Simulation summary

When SrHfSe3 (Amm2) is calculated with TASK, the average electron effective mass is 0.50 m_e.

We ran r2SCAN meta-GGA on K3Ag3As2 (R-3m) and found that its theoretical energy band gap is 1.39 eV.